Computed values

* InGaZnO4 in a low-density amorphous state at 4.75 g/cm³, Ga atom (bonded to 4 O; 2.93 Å from the defect) at interstitial H (charge -1; as a hydroxyl; nearest metals In at 2.5 Å, Zn at 2.5 Å, In at 2.8 Å, Ga at 2.9 Å and In at 3.0 Å): r²SCAN (remark: not checked against measurements; a learned potential made the glass; metals trap two of the electrons, and in HSE06 such forms are almost never as stable as charge +1; without the cell's charged background, about 0.2 eV higher per unit of positive charge; with the core hole its sign may differ) initial-state Ga 1s binding energy relative to the average for gallium in the defect-free film -0.07 eV, defect-induced initial-state shift in the Ga 1s binding energy of the same atom 0.03 eV